Simulation summary

crystal	space group	method	density of states within about 0.2 eV of the Fermi level [states/eV per atom]
TiCr₅	C2/m, monoclinic	r2SCAN+rVV10	0.620